First-principles data

Ga6Rh4Y (P-6m2), Pd-on-Rh substitution (9-fold site), sublattice concentration 1/12
functional: DFT (PBEsol)
density of states within about 0.4 eV of the Fermi level: 0.392 states/eV per atom

Al8Mg3Ca (P3m1), Ga-on-Al substitution (site 4 of 4), sublattice concentration 1/24
functional: r2SCAN meta-GGA
density of states within about 0.4 eV of the Fermi level: 0.407 states/eV per atom